{"compound": "Ti4AgAl5(110) surface", "space_group": "P4/mmm", "system": "6.0 Å thin film", "method": "DFT-HSE06", "computed energy band gap [eV]": 0.00}
{"compound": "SrCo2P4", "space_group": "I4/mmm", "method": "DFT-PBEsol", "computed energy band gap [eV]": 0.00}
{"compound": "Al2GaP2As(010) surface", "space_group": "Imm2", "system": "3.9 Å thin film", "method": "GLLB-SC", "computed energy band gap [eV]": 3.40}
{"compound": "BaCa4TeSe4", "space_group": "C2/m", "method": "M08-SO", "computed energy band gap [eV]": 4.39}
{"compound": "PtPd3P", "space_group": "C2/m", "method": "DFT-HSE06", "computed energy band gap [eV]": 0.00}
{"compound": "Fe2Co3Ni4", "space_group": "C2/m", "system": "(001) surface, 10.5 Å film", "method": "DFT-HSE06", "computed energy band gap [eV]": 0.00}
{"compound": "LiO2", "space_group": "Pbca", "method": "DFT-r2SCAN", "computed energy band gap [eV]": 0.53}
{"compound": "ScPtAgIn", "space_group": "F-43m", "method": "r2SCAN+SOC", "computed energy band gap [eV]": 0.00}
{"compound": "Co3NiCu6", "space_group": "C2", "method": "DFT-HSE06", "computed energy band gap [eV]": 0.00}
{"compound": "PbS", "space_group": "P63/mmc", "method": "DFT-PBEsol", "computed energy band gap [eV]": 0.00, "experiment": "PbS (galena, Fm-3m): band gap = 0.4 eV"}
{"compound": "Lu4PdAuCu2", "space_group": "Pm", "method": "DFT-HSE06", "computed energy band gap [eV]": 0.00}
{"compound": "Pb3Sc4O9", "space_group": "R-3m", "method": "B1WC", "computed energy band gap [eV]": 3.36}
{"compound": "SrSbS2I", "space_group": "P21/m", "method": "HISS", "computed energy band gap [eV]": 2.83}
{"compound": "CaAuZn3(110) surface", "space_group": "Cmcm", "system": "5.1 Å thin film", "method": "DFT-HSE06", "computed energy band gap [eV]": 0.00}
{"compound": "CsNa2TaS4", "space_group": "I-42m", "method": "B1WC", "computed energy band gap [eV]": 3.63}
{"compound": "Ni3Sn4(10-11) surface", "space_group": "R-3m", "system": "10.5 Å thin film", "method": "optB86b-vdW", "computed energy band gap [eV]": 0.00, "experiment": "bulk Ni3Sn4 (C2/m): band gap = 0 eV (metallic, no gap)"}